Simulation summary

Task: estimate the r²SCAN result for YScZr2P4 in P2/m.
Answer: unscreened plasma energy of free electrons 4.98 eV, least unscreened plasma energy over polarisations 4.74 eV, lowest plasmon 17.85 eV, sunlight absorbed by an opaque piece 53 %, daylight through a 10 nm film 42 % and width of hyperbolic range 0.00 eV

Q: What does r²SCAN give for Ti2Ta2Pt in I4/mmm?
A: The plasma frequency is 5.07 eV, the rms Fermi velocity is 4.54 ×10⁵ m/s, the resistivity times mean free path is 9.05 ×10⁻¹⁶ Ω m², the lowest plasma frequency is 3.42 eV, the highest plasma frequency is 5.72 eV and the resistivity times mean free path along best axis is 7.18 ×10⁻¹⁶ Ω m².

Task: estimate the r²SCAN result for Zr4NiSi in I422.
Answer: absorption of a small sphere in water (400 to 700 nm) 17 μm²/μm³ and absorption of a small sphere in water (700 to 1350 nm) 4.1 μm²/μm³

Task: estimate the r2SCAN+rVV10 result for C20H20N4O18Tb2 in P-1 (remark: 4f levels left out).
Answer: computed least direct gap 3.21 eV